Calculated properties

PET-OMat-S (machine-learned potential) predicts that Mo₂Ru₃RhSi₂ (I4mm) has a shear modulus (Hill average) of 130.4 GPa, a Young's modulus (Hill average) of 334.3 GPa, a highest zone-centre vibration of the computed cell of 359.8 cm⁻¹, a Poisson's ratio (Hill average) of 0.282, a longitudinal speed of sound in a polycrystal of 6.579 km/s and a transverse speed of sound in a polycrystal of 3.626 km/s.
r2SCAN meta-GGA gives silicon carbide (SiC) (Imm2) (external pressure of 5 GPa) a lowest optical phonon at the zone centre (negative if imaginary) of 263.3 cm⁻¹, a mean lattice thermal conductivity at 300 K of 248.4 W/(m K) and a mean lattice thermal conductivity at 300 K with a single isotope of each element of 272.6 W/(m K). In the lab, SiC (phase not stated) at ambient pressure shows a thermal conductivity of 4.9 W/(cm K) (300 K).